When cyclo[CH2CH2CH2CHCH]* on Al/Rh-terminated RhAl(110) is calculated with rev-vdW-DF2 (remark: this method missed its lab check on binding energies), the harmonic free energy of adsorption at 10 Pa (200 °C) is 0.13 eV, the harmonic free energy of adsorption at 10 Pa (300 °C) is 0.41 eV and the harmonic free energy of adsorption at 10 Pa (400 °C) is 0.68 eV. When the aqueous reaction Si(NH2)3-NHSi(NH2)3 + F⁻ (Si–N cleavage, SiN_x cluster model) (3 added explicit waters, c(etchant) = 1 mol/L, along the associative path) is calculated with r2SCAN-D4/SMD//B3LYP-D4 (remark: this method missed its lab check; ωB97M-V's Si-N barriers are far below those from measured etch rates), the Gibbs energy barrier at 25 °C (largest rise from the reactants or any minimum reached first) is 62.5 kJ/mol and the log10 of the Eyring rate per bond in s⁻¹ (25 °C, 1 mol/L of etchant) is 1.8. When the aqueous equilibrium [MoO2(C2O4)(H2O)2] ⇌ [MoO2(C2O4)(OH)(H2O)]⁻ + H⁺ (ligand, in any protonation state: oxalate) is calculated with PBE0-D3(BJ)/SMD//B3LYP-D4 with 12 explicit outer waters (remark: the same calculation in ωB97M-V/SMD missed its lab check; the method's mean absolute error on like measurements is 2.2 log units), the pKa at 25 °C is -2.0. We ran RPBE on interstitial N in Fe (space group Im-3m) (ferromagnetic, most stable site, N next to 6 Fe) (remark: rough, from a coarse k-mesh) and found that its relaxation volume is 11.6 Å³. When Sn at the In position (SnIn) in wurtzite InN (+1 charge state, excluding phonon scattering by free carriers, isotropic average) is calculated with PBEsol (partly with r2SCAN force constants) + T-matrix and Boltzmann transport (remark: the same calculation in r2SCAN missed its lab check on dopants that give free carriers; the defect's scattering is probably a little low; the host's gap nearly or wholly closes in this functional), the lattice thermal conductivity at 300 K (1e17 defects/cm³) is 112 W/(m K), the lattice thermal conductivity at 300 K (1e18 defects/cm³) is 112 W/(m K), the lattice thermal conductivity at 300 K (1e19 defects/cm³) is 110 W/(m K), the lattice thermal conductivity at 300 K (1e20 defects/cm³) is 94.0 W/(m K) and the lattice thermal conductivity at 300 K (1e21 defects/cm³) is 53.8 W/(m K). We ran PBE0-D3(BJ)//ωB97X-D3(BJ) on the gas-phase dissociative ionization e⁻ + HfCp2Cl2 → HfCpCl2⁺ + Cp + 2 e⁻ (remark: not checked against measurements) and found that its thermochemical threshold energy at 0 K is 10.60 eV. When CH2F2 on Ru(0001) bearing a (2×2) quarter layer of O at hcp sites (undissociated, 0.99 molecules/nm²) is calculated with r2SCAN+rVV10 (remark: not checked against measurements), the adsorption energy (negative if bound) is -0.52 eV. We ran PBEsol on rescaled r2SCAN geometries on an isolated [111] nanowire with a diameter of 0.46 nm, made of cubic Al3Sc (space group No. 221) (7-atom Al5Sc2 repeat unit, axial transport at 300 K) (remark: not checked against measurements; partly reconstructed from the ideal cut; its moments gain little, and may vanish with more k-points) and found that its ballistic conductance is 1.40 G₀, its ballistic conductance per cross-sectional area is 0.646 ×10¹⁵ S/m², its ratio to the bulk's ballistic conductance per area is 1.17 and its ratio to the bulk's conductivity (at the same constant relaxation time) is 0.510. We ran r2SCAN+rVV10 on r2SCAN geometries on a single La impurity in OSG (SiCOH) with a CH3/Si ratio of 1 (net charge +1, mean of the cells) (remark: not checked against measurements; the glass is a bond-switching model; charge or spin leaves the guest in some cells; a saddle is unconfirmed; a lower path may be missing) and found that its barrier to migrate 10 Å from its lowest site is 3.72 eV. When sphalerite-structure AlN:Sc (4.17 at.% of cations) (fully relaxed, single Al46Sc2N48 SQS) is calculated with r2SCAN+rVV10 (remark: the same calculation in HSE06 missed its lab check), the computed band gap (counting any defect levels) is 3.89 eV. We ran HSE06 on r2SCAN+rVV10 geometries on gallium- and tantalum-doped TiO2 anatase (1 Ga and 1 Ta in place of titanium in 16 formula units) (most stable configuration found, fully relaxed cell) (remark: the same calculation in r2SCAN+rVV10 missed its lab check; these methods wrongly put other TiO2 phases below rutile) and found that its energy relative to the rutile phase is -76.8 meV per formula unit. We ran one-shot HSE06 on r2SCAN+rVV10 orbitals and geometries on a freestanding GaN thin film with (11-20) orientation and 10 cation layers derived from the wurtzite structure (P63mc) (after adsorption of 1 HCl per 29 Å² on each of the two surfaces) (remark: not checked against measurements) and found that its surface energy (mean of both faces, relative to the crystal and free HCl at 0 K) is 0.46 J/m², its energy relative to the bulk wurtzite (P63mc) phase and free HCl at 0 K is 81.7 meV per cation and its energy change from the bare film (per HCl taken up, negative if favorable) is -2.530 eV. We ran r2SCAN+rVV10 on the band of the wag of NH2 bonded to Al and N (one mode per cell) at the reacting site after the step N2H4(g) → N2H3* + H* (at two bonded surface atoms (bare Al and bare N)) on clean AlN(10-10) (supercell cross-section 1.2 nm²) (remark: not checked against measurements; the product may have lower forms) and found that its infrared intensity (per cell, field normal to the surface) is 31 km/mol. We ran binary-encounter-Bethe (BEB) theory on Hartree-Fock orbitals with an ωB97M-V threshold on gaseous Ni(CO)(PH3) (name: carbonyl(phosphine)nickel) (remark: not checked against measurements; its ionization threshold is unsure; Hartree-Fock's electronic state may differ from DFT's) and found that its electron-impact ionization rate coefficient (Maxwellian electrons, kT = 2 eV) is 4.9e-16 m³/s, its electron-impact ionization rate coefficient (Maxwellian electrons, kT = 3 eV) is 2.8e-15 m³/s, its electron-impact ionization rate coefficient (Maxwellian electrons, kT = 5 eV) is 1.5e-14 m³/s and its electron-impact ionization rate coefficient (Maxwellian electrons, kT = 10 eV) is 7.1e-14 m³/s. We ran optB88-vdW//rev-vdW-DF2 on the reaction CH2NH2* → CH2* + NH2* on Hf/N-terminated HfN(100) (remark: the same calculation in rev-vdW-DF2 missed its lab check; the program warned about an electronic state) and found that its activation barrier from the adsorbed reactant is 1.01 eV. We ran RPBE on Cu adatom (single) on Cu(100), top layer Cu_3Mn in composition (remark: the same calculation in r2SCAN+rVV10 missed its lab check on metal adatoms; the added element's arrangement is assumed) and found that its adsorption energy from the free atom (negative if bound) is -2.564 eV. We ran r²SCAN on an O atom (bonded to 3 In; 3.49 Å from the defect) at interstitial H (charge -1; as a hydroxyl; nearest metals Ga at 2.3 Å, Ga at 2.8 Å, In at 3.3 Å, In at 3.3 Å and In at 3.6 Å) in a-InGaZnO4 cooled at a rate of 270 × 10¹² K/s (remark: not checked against measurements; a learned potential made the glass; metals trap two of the electrons, and in HSE06 such forms are almost never as stable as charge +1; without the cell's charged background, about 0.2 eV higher per unit of positive charge; with the core hole its sign may differ) and found that its initial-state O 1s binding-energy shift (relative to its element's mean in the defect-free film) is -0.72 eV and its initial-state O 1s binding-energy shift (relative to the same atom without the defect) is -0.14 eV. We ran LDA on orthorhombic Pca2_1 HfO2 doped with Si on 3.12% of the cation sites, with uncompensated vacancies on 3.12% of the O sites (stress-free, one Hf31SiO62 SQS, monodomain, 1 = long axis, 3 = polarization direction with fluorite as the nonpolar reference) (remark: not checked against measurements) and found that its elastic constant C11 is 404 GPa, its elastic constant C22 is 400 GPa, its elastic constant C33 is 371 GPa, its elastic constant C23 is 139 GPa, its elastic constant C13 is 130 GPa and its elastic constant C12 is 166 GPa. When the gas-phase dissociative ionization e⁻ + Pt(acac)2 → Pt(acac) + acac⁺ (rearranged) + 2 e⁻ (acac: acetylacetonato) is calculated with PBE0-D3(BJ)//ωB97X-D3(BJ) (remark: not checked against measurements), the thermochemical threshold energy at 0 K is 13.20 eV. We ran PBEsol on GaN (wurtzite), In content 16.7% of cation sites (fully relaxed, single Ga40In8N48 SQS) (remark: the same calculation in HSE06 missed its lab check) and found that its computed band gap (counting any defect levels) is 1.34 eV. When the Si vacancy on the Si-terminated C49-ZrSi2(130) surface (bulk-truncated surface, most stable termination) is calculated with r2SCAN + transition-state theory with r2SCAN vibrations (remark: this method missed its lab check on pure metals' adatoms; a lower path may exist; this ideal face wouldn't be stable in equilibrium), the log10 of the defect's own diffusion coefficient in cm²/s at 300 °C (across [001]) is -18.8. We ran harmonic transition-state theory on rev-vdW-DF2 on HCO* dissociation to CH* + O* on the IrAl(110) surface exposing both Al and Ir (remark: this method missed its lab check on barriers) and found that its log10 of the forward rate constant in s⁻¹ (200 °C) is 1.9, its log10 of the forward rate constant in s⁻¹ (300 °C) is 3.8, its log10 of the forward rate constant in s⁻¹ (400 °C) is 5.2 and its log10 of the backward rate constant in s⁻¹ (300 °C, per site at unit coverages) is 3.3. When the aqueous reaction Si(OH)3-NH2 + F⁻ (Si–N cleavage, SiN_x cluster model) (4 added explicit waters, c(etchant) = 1 mol/L, associative path instead of the lowest path located) is calculated with DLPNO-CCSD(T)/CBS//B3LYP-D4 plus ωB97M-V/SMD solvation (remark: this method missed its lab check; ωB97M-V's Si-N barriers are far below those from measured etch rates), the Gibbs energy barrier at 25 °C (largest rise from the reactants or any minimum reached first) is 51.6 kJ/mol. We ran scalar-relativistic LDA on an isolated pair of neutral Cr and Cs atoms (lowest electronic state found, relative to the separate atoms) (remark: not checked against measurements) and found that its interaction energy (2.2 Å apart) is 0.734 eV, its interaction energy (2.4 Å apart) is -0.086 eV, its interaction energy (2.6 Å apart) is -0.559 eV, its interaction energy (2.8 Å apart) is -0.837 eV and its interaction energy (3 Å apart) is -0.982 eV. When the dissociative attachment process e + PbOF → O + PbF⁻ in the gas phase is calculated with PBE0-D3(BJ)//ωB97X-D3(BJ) (remark: not checked against measurements), the thermochemical threshold energy at 0 K is 1.69 eV. When thermal ALD of CoSi2 on Si-terminated CoSi2(111) using Co(Me-amd)2 followed by SiH4 (doses: 10 Pa for 2 s then 100 Pa for 10 s, with 5 s purges, Me-amd: N,N'-dimethylacetamidinate) is calculated with a mean-field microkinetic model on rev-vdW-DF2 (worse than guessing on published processes) (remark: this model missed its lab check; growth from the precursor alone may be false; the precursor already loosens a ligand as it lands; the model has no sink for the precursor's carbon, so any that stays limits growth; no sign that the precursor is stable; rests on which adsorbates are assumed to crowd each other; the precursor may go on decomposing, so the real window may end far lower; the film may be impure; a dose's limit may be the assumed depth at some temperatures), the highest temperature of the ALD window (scanned from 50 to 400 °C) is 300 °C. When a Zn atom (neighbours O at 1.91, 1.96 and 2.00 Å; H at 1.70 Å; nearest metal Zn at 2.84 Å; 1.7 Å from the defect) at an O vacancy holding two H (charge +2; as one H on metal and a hydroxyl; the missing O was bonded to 1 In and 3 Zn; nearest metals Zn at 1.9 Å, Zn at 2.2 Å, In at 2.3 Å, Zn at 2.8 Å and Zn at 3.1 Å) in amorphous In-Zn-O with In:Zn = 1:5 is calculated with HSE06 on r2SCAN geometries (remark: such values missed their lab check; a learned potential made the glass; the sign means little, as η is near 1), the quadrupole coupling C_Q of ⁶⁷Zn is 12.4 MHz and the field-gradient asymmetry η is 0.91. When the reaction Me-amd* → CH3CNCH3* + CH3N* on Al-terminated RuAl(100) (Me-amd: N,N'-dimethylacetamidinate) is calculated with harmonic transition-state theory on optB88-vdW//rev-vdW-DF2 (remark: the same calculation in rev-vdW-DF2 missed its lab check on barriers), the log10 of the forward rate constant in s⁻¹ (200 °C) is 1.7, the log10 of the forward rate constant in s⁻¹ (300 °C) is 3.6, the log10 of the forward rate constant in s⁻¹ (400 °C) is 4.9 and the log10 of the backward rate constant in s⁻¹ (300 °C, per site at unit coverages) is 8.1. When the N–Ge complex (NSi–GeSi) in diamond cubic Si (space group No. 227) (charge 0, spin 1/2, about C3v symmetry, nucleus: Si with 4 Si at 2.35 to 2.36 Å, 7.8 Å from the atom with the most spin, mean of 3 alike) is calculated with PBEsol on HSE06 geometries (remark: sensitive to the k-mesh; rough, as it's sensitive to the k-mesh; the isotropic part lacks core polarization), the isotropic ²⁹Si hyperfine coupling a is -7.82 MHz and the axial ²⁹Si hyperfine coupling b (A∥ = a + 2b) is -0.37 MHz. We ran PBEsol on HSE06 geometries on interstitial H next to interstitial O in monoclinic ZrO2 (space group P21/c) (charge 0, spin 1/2, about C1 symmetry) (remark: this charge is never the stable one) and found that its net spin on all the H atoms is 0.01 electrons, its net spin on all the O atoms is 1.00 electrons and its net spin on all the Zr atoms is -0.01 electrons. When rutile TiO2 with 2 Al for Ti and 1 O vacancy in 8 formula units (lowest arrangement found, (110) film at 0% biaxial strain, space group Cm, the ideal rutile cell's axes a ≤ b, single domain at 0 K and fixed strain) is calculated with PBEsol (remark: the same calculation in r2SCAN+rVV10 missed its lab check; undoped rutile TiO2 comes out much too soft), the permittivity between fields of ±1 MV/cm (normal to the film) is 28.9, the polarization induced by 1 MV/cm (normal to the film, in the stiffer sense) is 2.37 μC/cm² and the energy density stored at 1 MV/cm (normal to the film, in the stiffer sense) is 1.17 J/cm³. When magnesium- and titanium-codoped wurtzite Al0.75Sc0.25N, with 8.33% and 8.33% of cation sites occupied, respectively (zero external stress, random alloy modelled by one Al28Sc12Ti4Mg4N48 SQS, no domain walls) is calculated with PBEsol (remark: not checked against measurements), the elastic constant C11 is 287 GPa, the elastic constant C12 is 146 GPa, the elastic constant C13 is 131 GPa, the elastic constant C33 is 172 GPa and the elastic constant C44 is 95 GPa.